Computed values

rev-vdW-DF2 predicts that an ordered monolayer of the thiol C12H10S (R-SH → RS* + ½ H2, R = biphenyl-4-yl) on clean copper (111) surface (remark: not checked against measurements; without the metal adatoms that real thiolates bind; a small difference, which magnifies errors) has a reaction energy per added molecule (on going from 3.64 to 4.55 per nm², negative if favourable) of -1.3 eV and a reaction energy per added molecule (on going from 4.55 to 5.21 per nm², negative if favourable) of 1.5 eV.

optB88-vdW on rev-vdW-DF2 geometries predicts that an ordered monolayer of the alkyne C6H10 (R-C≡CH → RCC* + ½ H2, R = butyl) on clean tungsten (110) surface (remark: not checked against measurements; a small difference, which magnifies errors) has a reaction energy per added molecule (on going from 3.54 to 4.04 per nm², negative if favourable) of -2.9 eV and a reaction energy per added molecule (on going from 4.04 to 4.72 per nm², negative if favourable) of -3.8 eV.